1. LaPd7Cu5 in No. 44: r²SCAN density 10.28 g/cm³, energy above competing phases 1 meV/atom, cohesive energy 4.35 eV/atom, states at Fermi level 0.28 per eV per atom
2. Zr2Co21B6 in No. 225: r²SCAN density 8.42 g/cm³, energy above competing phases 55 meV/atom, cohesive energy 5.30 eV/atom, states at Fermi level 0.97 per eV per atom
3. Cs2TeOF4 in No. 63: r2SCAN+rVV10 density 4.81 g/cm³, energy above competing phases -40 meV/atom, cohesive energy 3.82 eV/atom
4. SrGeSe2 in P21/c: r²SCAN density 4.59 g/cm³, energy above competing phases 84 meV/atom, cohesive energy 3.92 eV/atom
5. α-SrCN2: r²SCAN density 3.18 g/cm³, energy above competing phases -416 meV/atom, cohesive energy 5.73 eV/atom
6. Ba2La2Se5 in No. 64: r²SCAN density 5.69 g/cm³, energy above competing phases 14 meV/atom, cohesive energy 5.10 eV/atom
7. CaCu2 in No. 227: r²SCAN density 5.39 g/cm³, energy above competing phases 52 meV/atom, cohesive energy 3.35 eV/atom, states at Fermi level 0.61 per eV per atom
8. Mn3Fe3Si2B in No. 189: r²SCAN density 6.58 g/cm³, energy above competing phases 19 meV/atom, cohesive energy 4.67 eV/atom, states at Fermi level 0.63 per eV per atom
9. 6H-BaTiO3: r²SCAN density 5.86 g/cm³, energy above competing phases 8 meV/atom, cohesive energy 6.45 eV/atom [measured: density = 5.806 g/cm³ (hexagonal)]
10. Sc4Rh in No. 87: r2SCAN+rVV10 density 4.39 g/cm³, energy above competing phases 47 meV/atom, cohesive energy 4.94 eV/atom, states at Fermi level 0.79 per eV per atom
11. Bi(SeO3)Cl in P212121: r2SCAN+rVV10 density 5.72 g/cm³, energy above competing phases -18 meV/atom, cohesive energy 3.67 eV/atom
12. La3NiGa10 in Pmmm: r2SCAN+rVV10 density 6.91 g/cm³, energy above competing phases 2 meV/atom, cohesive energy 4.09 eV/atom, states at Fermi level 0.29 per eV per atom
13. AgPt2Se4 in No. 10: r2SCAN+rVV10 density 8.79 g/cm³, energy above competing phases 32 meV/atom, cohesive energy 4.09 eV/atom
14. Sc2Ni2Sn in No. 127: GGA-PBEsol density 6.59 g/cm³, states at Fermi level 0.72 per eV per atom
15. SrNi2Al5 in Immm: r²SCAN density 4.06 g/cm³, energy above competing phases 2 meV/atom, cohesive energy 4.14 eV/atom, states at Fermi level 0.31 per eV per atom
16. CdAlSbSe in No. 24: r²SCAN density 4.87 g/cm³, energy above competing phases 41 meV/atom, cohesive energy 2.94 eV/atom